vapor-phase conversion of SiH2ClCH3 and BH3 into SiH3Cl and BH2CH3 by exchange of ligands by transition-state theory with Eckart tunneling on ωB97M-V//ωB97X-D3(BJ) (remark: not checked against measurements) -> log10 of the reaction probability per collision (100 °C, high-pressure limit) -13.0, log10 of the reaction probability per collision (200 °C, high-pressure limit) -11.3, log10 of the reaction probability per collision (300 °C, high-pressure limit) -10.2, log10 of the reaction probability per collision (400 °C, high-pressure limit) -9.4
gas-phase silylation Ru(acac)2(CO)2 + SiH2Cl2 → Ru(SiHCl2)(acac)(CO)2 + Hacac, Hacac: acetylacetone (enol), acac: acetylacetonate by transition-state theory with Eckart tunneling on ωB97M-V//ωB97X-D3(BJ) (remark: not checked against measurements; part of the path wasn't followed, so the barrier may be higher) -> log10 of the reaction probability per collision (100 °C, high-pressure limit) -17.8, log10 of the reaction probability per collision (200 °C, high-pressure limit) -15.3, log10 of the reaction probability per collision (300 °C, high-pressure limit) -13.7, log10 of the reaction probability per collision (400 °C, high-pressure limit) -12.5
the gas-phase oxidative addition Rh(hfac)(CO)2 + HI → RhH(hfac)I(CO)2, hfac: hexafluoroacetylacetonate by transition-state theory with Eckart tunneling on ωB97M-V//ωB97X-D3(BJ) (remark: this method missed its lab check on rates; may be far slower at low pressure) -> log10 of the reaction probability per collision (100 °C, high-pressure limit) -10.6, log10 of the reaction probability per collision (200 °C, high-pressure limit) -9.3, log10 of the reaction probability per collision (300 °C, high-pressure limit) -8.5, log10 of the reaction probability per collision (400 °C, high-pressure limit) -7.9
the gas-phase protolysis SiH3N(CH3)2 + PH3 → CH3N(CH3)SiH2PH2 + H2 by transition-state theory with Eckart tunneling on ωB97M-V//ωB97X-D3(BJ) (remark: this method missed its lab check on rates) -> log10 of the reaction probability per collision (100 °C, high-pressure limit) -35.7, log10 of the reaction probability per collision (200 °C, high-pressure limit) -29.4, log10 of the reaction probability per collision (300 °C, high-pressure limit) -25.2, log10 of the reaction probability per collision (400 °C, high-pressure limit) -22.2
gas-phase protolysis Cu(P(CH3)3)(acac) + HCl → Cu(P(CH3)3)Cl + Hacac, Hacac: acetylacetone (enol), acac: acetylacetonate by transition-state theory with Eckart tunneling on ωB97M-V//ωB97X-D3(BJ) (remark: this method missed its lab check on rates; overstated, as the saddle lies below the reactants) -> log10 of the reaction probability per collision (100 °C, high-pressure limit) -0.6, log10 of the reaction probability per collision (200 °C, high-pressure limit) -1.4, log10 of the reaction probability per collision (300 °C, high-pressure limit) -2.0, log10 of the reaction probability per collision (400 °C, high-pressure limit) -2.5
gas-phase protolysis Ni(CH2CHCH2)Cp + CH3C(O)OH → Ni(CH3C(O)O)Cp + CH3CHCH2 by transition-state theory with Eckart tunneling on ωB97M-V//ωB97X-D3(BJ) (remark: this method missed its lab check on rates; needs a change of spin, so may be far slower; another path, which needs no crossing of spins, may set the rate) -> log10 of the reaction probability per collision (100 °C, triplet path, high-pressure limit) -8.5, log10 of the reaction probability per collision (200 °C, triplet path, high-pressure limit) -7.7, log10 of the reaction probability per collision (300 °C, triplet path, high-pressure limit) -7.2, log10 of the reaction probability per collision (400 °C, triplet path, high-pressure limit) -6.8
gas-phase reaction GeCl4 + HN(CH3)2 → GeCl3N(CH3)2 + HCl by transition-state theory with Eckart tunneling on ωB97M-V//ωB97X-D3(BJ) (remark: this method missed its lab check on rates) -> log10 of the reaction probability per collision (100 °C, high-pressure limit) -9.0, log10 of the reaction probability per collision (200 °C, high-pressure limit) -8.3, log10 of the reaction probability per collision (300 °C, high-pressure limit) -7.8, log10 of the reaction probability per collision (400 °C, high-pressure limit) -7.5
the gas-phase oxidative addition Ir(CH2CHCH2)(CO)3 + CH4 → IrH(CH2CHCH2)(CH3)(CO)3 by transition-state theory with Eckart tunneling on ωB97M-V//ωB97X-D3(BJ) (remark: this method missed its lab check on rates; may be far slower at low pressure) -> log10 of the reaction probability per collision (100 °C, high-pressure limit) -25.5, log10 of the reaction probability per collision (200 °C, high-pressure limit) -20.8, log10 of the reaction probability per collision (300 °C, high-pressure limit) -17.8, log10 of the reaction probability per collision (400 °C, high-pressure limit) -15.6
gas-phase reaction Ir(CH3O)2F4 + CH3OH → Ir(CH3O)3F3 + HF by transition-state theory with Eckart tunneling on ωB97M-V//ωB97X-D3(BJ) (remark: this method missed its lab check on rates; strong spin-orbit coupling is left out) -> log10 of the reaction probability per collision (100 °C, high-pressure limit) -19.3, log10 of the reaction probability per collision (200 °C, high-pressure limit) -16.2, log10 of the reaction probability per collision (300 °C, high-pressure limit) -14.1, log10 of the reaction probability per collision (400 °C, high-pressure limit) -12.6
the gas-phase ligand exchange V(N(CH3)2)4 + AlH3 → VH(N(CH3)2)3 + AlH2(N(CH3)2) by transition-state theory with Eckart tunneling on ωB97M-V//ωB97X-D3(BJ) (remark: not checked against measurements; overstated, as the saddle lies below the reactants; the pair may be trapped as a complex) -> log10 of the reaction probability per collision (100 °C, high-pressure limit) -1.5, log10 of the reaction probability per collision (200 °C, high-pressure limit) -1.9, log10 of the reaction probability per collision (300 °C, high-pressure limit) -2.2, log10 of the reaction probability per collision (400 °C, high-pressure limit) -2.3
gas-phase protolysis Mo((CH3)3CN)2Cl2 + HI → Mo((CH3)3CN)2ClI + HCl by transition-state theory with Eckart tunneling on ωB97M-V//ωB97X-D3(BJ) (remark: this method missed its lab check on rates) -> log10 of the reaction probability per collision (100 °C, high-pressure limit) -9.2, log10 of the reaction probability per collision (200 °C, high-pressure limit) -8.1, log10 of the reaction probability per collision (300 °C, high-pressure limit) -7.4, log10 of the reaction probability per collision (400 °C, high-pressure limit) -6.9
gas-phase ligand transfer Mo(N(CH3)2)4 + SiH2I2 -> Mo(N(CH3)2)3I + SiH2IN(CH3)2 by transition-state theory with Eckart tunneling on ωB97M-V//ωB97X-D3(BJ) (remark: not checked against measurements; part of the path wasn't followed, so the barrier may be higher; one step's saddle wasn't found in DFT; overstated, as the saddle lies below the reactants) -> log10 of the reaction probability per collision (100 °C, high-pressure limit) -9.7, log10 of the reaction probability per collision (200 °C, high-pressure limit) -9.3, log10 of the reaction probability per collision (300 °C, high-pressure limit) -9.0, log10 of the reaction probability per collision (400 °C, high-pressure limit) -8.7
gas-phase abstraction Nb((CH3)3CN)(N(CH3)2)3 + CH3 → Nb((CH3)3CN)(CH3NCH2)(N(CH3)2)2 + CH4 by transition-state theory with Eckart tunneling on ωB97M-V//ωB97X-D3(BJ) (remark: not checked against measurements) -> log10 of the reaction probability per collision (100 °C, high-pressure limit) -7.9, log10 of the reaction probability per collision (200 °C, high-pressure limit) -7.1, log10 of the reaction probability per collision (300 °C, high-pressure limit) -6.6, log10 of the reaction probability per collision (400 °C, high-pressure limit) -6.2
vapor-phase conversion of GeH2Cl2 and SiH4 into GeH3Cl and SiH3Cl by exchange of ligands by transition-state theory with Eckart tunneling on ωB97M-V//ωB97X-D3(BJ) (remark: not checked against measurements) -> log10 of the reaction probability per collision (100 °C, high-pressure limit) -26.3, log10 of the reaction probability per collision (200 °C, high-pressure limit) -21.5, log10 of the reaction probability per collision (300 °C, high-pressure limit) -18.3, log10 of the reaction probability per collision (400 °C, high-pressure limit) -16.1
gas-phase reaction PtClF(CO)2 + HF → PtF2(CO)2 + HCl by transition-state theory with Eckart tunneling on ωB97M-V//ωB97X-D3(BJ) (remark: this method missed its lab check on rates) -> log10 of the reaction probability per collision (100 °C, high-pressure limit) -15.8, log10 of the reaction probability per collision (200 °C, high-pressure limit) -13.4, log10 of the reaction probability per collision (300 °C, high-pressure limit) -11.8, log10 of the reaction probability per collision (400 °C, high-pressure limit) -10.6
gas-phase reaction of Al(N(CH3)2)3 with CH3 to form Al(CH3NCH2)(N(CH3)2)2 and CH4 by transition-state theory with Eckart tunneling on ωB97M-V//ωB97X-D3(BJ) -> log10 of the reaction probability per collision (100 °C, high-pressure limit) -7.9, log10 of the reaction probability per collision (200 °C, high-pressure limit) -7.1, log10 of the reaction probability per collision (300 °C, high-pressure limit) -6.5, log10 of the reaction probability per collision (400 °C, high-pressure limit) -6.1
gas-phase reaction GeCl3OCH3 + CH3OH → GeCl2(OCH3)2 + HCl by transition-state theory with Eckart tunneling on ωB97M-V//ωB97X-D3(BJ) (remark: this method missed its lab check on rates) -> log10 of the reaction probability per collision (100 °C, high-pressure limit) -14.2, log10 of the reaction probability per collision (200 °C, high-pressure limit) -12.5, log10 of the reaction probability per collision (300 °C, high-pressure limit) -11.3, log10 of the reaction probability per collision (400 °C, high-pressure limit) -10.5
vapor-phase conversion of PtCl2(CO)2 and Al(C2H5)3 into Pt(C2H5)Cl(CO)2 and Al(C2H5)2Cl by exchange of ligands by transition-state theory with Eckart tunneling on ωB97M-V//ωB97X-D3(BJ) (remark: not checked against measurements; overstated, as the saddle lies below the reactants) -> log10 of the reaction probability per collision (100 °C, high-pressure limit) -6.1, log10 of the reaction probability per collision (200 °C, high-pressure limit) -6.3, log10 of the reaction probability per collision (300 °C, high-pressure limit) -6.3, log10 of the reaction probability per collision (400 °C, high-pressure limit) -6.4
the gas-phase protolysis SiF(OH)3 + H2O → Si(OH)4 + HF by transition-state theory with Eckart tunneling on ωB97M-V//ωB97X-D3(BJ) (remark: this method missed its lab check on rates) -> log10 of the reaction probability per collision (100 °C, high-pressure limit) -18.6, log10 of the reaction probability per collision (200 °C, high-pressure limit) -15.9, log10 of the reaction probability per collision (300 °C, high-pressure limit) -14.1, log10 of the reaction probability per collision (400 °C, high-pressure limit) -12.8
gas-phase insertion Pt(MeCp)(CH3)3 + SiHCl → Pt(SiHClCH3)(MeCp)(CH3)2 by transition-state theory with Eckart tunneling on ωB97M-V//ωB97X-D3(BJ) (remark: this method missed its lab check on rates; may be far slower at low pressure) -> log10 of the reaction probability per collision (100 °C, high-pressure limit) -9.6, log10 of the reaction probability per collision (200 °C, high-pressure limit) -9.0, log10 of the reaction probability per collision (300 °C, high-pressure limit) -8.5, log10 of the reaction probability per collision (400 °C, high-pressure limit) -8.1
vapor-phase conversion of Co(CH2CHCH2)(CO)3 and AlH(CH3)2 into CoH(CO)3 and Al(CH2CHCH2)(CH3)2 by exchange of ligands by transition-state theory with Eckart tunneling on ωB97M-V//ωB97X-D3(BJ) (ωB97X-V for some structures) (remark: not checked against measurements) -> log10 of the reaction probability per collision (100 °C, high-pressure limit) -12.3, log10 of the reaction probability per collision (200 °C, high-pressure limit) -10.8, log10 of the reaction probability per collision (300 °C, high-pressure limit) -9.8, log10 of the reaction probability per collision (400 °C, high-pressure limit) -9.1
reaction WH2(C5H5)2 + TiCl4 → WHCl(C5H5)2 + TiHCl3 in the gas phase by transition-state theory with Eckart tunneling on ωB97M-V//ωB97X-D3(BJ) (remark: not checked against measurements) -> log10 of the reaction probability per collision (100 °C, high-pressure limit) -18.0, log10 of the reaction probability per collision (200 °C, high-pressure limit) -15.5, log10 of the reaction probability per collision (300 °C, high-pressure limit) -13.8, log10 of the reaction probability per collision (400 °C, high-pressure limit) -12.7
gas-phase protolysis NiCp(NO) + HI → NiI(NO) + CpH by transition-state theory with Eckart tunneling on ωB97M-V//ωB97X-D3(BJ) (remark: this method missed its lab check on rates; spin-contaminated) -> log10 of the reaction probability per collision (100 °C, high-pressure limit) -14.0, log10 of the reaction probability per collision (200 °C, high-pressure limit) -11.6, log10 of the reaction probability per collision (300 °C, high-pressure limit) -10.0, log10 of the reaction probability per collision (400 °C, high-pressure limit) -8.8
oxidative addition [Rh(Me-amd)(CO)2] + HI → [RhH(Me-amd)I(CO)2] in the gas phase, Me-amd: N,N'-dimethylacetamidinate by transition-state theory with Eckart tunneling on ωB97M-V//ωB97X-D3(BJ) (remark: this method missed its lab check on rates; may be far slower at low pressure) -> log10 of the reaction probability per collision (100 °C, high-pressure limit) -7.0, log10 of the reaction probability per collision (200 °C, high-pressure limit) -6.5, log10 of the reaction probability per collision (300 °C, high-pressure limit) -6.1, log10 of the reaction probability per collision (400 °C, high-pressure limit) -5.9